Simulation summary

When an In atom (neighbours O at 2.05, 2.13, 2.14, 2.20, 2.24 and 2.64 Å; nearest metal Ga at 2.82 Å; 4.5 Å from the defect) at an O vacancy (charge +1; the missing O was bonded to 1 Ga and 2 Zn; nearest metals Ga at 1.5 Å, Zn at 2.0 Å, Zn at 2.0 Å, Ga at 2.9 Å and Ga at 3.0 Å) in amorphous InGaZnO4 cooled from the melt at 3 K/ps is calculated with r2SCAN (remark: not checked against measurements; a learned potential made the glass; this method's Ga and In couplings were 30 to 70% too small in two measured radicals; the isotropic part lacks core polarization; this form is never the stable one in HSE06), the ¹¹⁵In isotropic hyperfine coupling constant is 70.6 MHz, the smallest-magnitude principal value of the ¹¹⁵In hyperfine tensor is 68.7 MHz, the ¹¹⁵In hyperfine coupling tensor principal component (intermediate in magnitude) is 68.8 MHz and the ¹¹⁵In HFCC (largest-magnitude principal component) is 74.3 MHz.